## wurtzite ZnO (P63mc, no. 186), Pb atom occupying a Zn lattice site (PbZn), charge +1, spin 1/2, about C3v symmetry, nucleus: Zn with 4 O at 1.95 to 2.01 Å, 3.31 Å from the atom with the most spin, mean of 3 alike
r2SCAN on HSE06 geometries results
remark: the isotropic part lacks core polarization
isotropic hyperfine coupling constant of ⁶⁷Zn: -3.41 MHz
Zn-67 anisotropic HFCC A_dip (A∥ = A_iso + 2A_dip): 0.44 MHz

## monoclinic Ga2O3, pair made of a Zn atom occupying a Ga lattice site and an interstitial H atom (Zn_{Ga}–H_{i}), charge +1, spin 1/2, on the Ga site with 4 O at a mean 1.84 Å, about C1 symmetry, nucleus: Zn with 4 O at 1.84 to 2.04 Å, part of the defect, 2.01 Å from the atom with the most spin
DD-PBE0 on HSE06 geometries results
remark: the isotropic part lacks core polarization
isotropic hyperfine coupling constant of ⁶⁷Zn: -12.6 MHz
Zn-67 anisotropic HFCC A_dip (A∥ = A_iso + 2A_dip): -1.28 MHz

## bixbyite In2O3 (Ia-3), N on O's site next to Zn on In's site, charge +2, spin 1, on the In site with 6 O at a mean 2.19 Å, about C1 symmetry, nucleus: Zn with 4 O at 1.98 to 2.10 Å and 1 N at 2.21 Å, part of the defect, 2.21 Å from the atom with the most spin
PBEsol on HSE06 geometries results
remark: the isotropic part lacks core polarization
isotropic hyperfine coupling constant of ⁶⁷Zn: 2.07 MHz
Zn-67 anisotropic HFCC A_dip (A∥ = A_iso + 2A_dip): 2.29 MHz